First-principles data

| Crystal | Space group | Case | Theory | Result |
|---|---|---|---|---|
| moganite (SiO2) | - | Na_i center | r2SCAN, against HSE06's band edges | defect's donor level, below the conduction-band bottom 1.44 eV; defect's deepest level, from the nearer band edge 1.44 eV |
| Zn2SiTe4 | I-42m | - | r2SCAN+rVV10 | bulk modulus 36 GPa |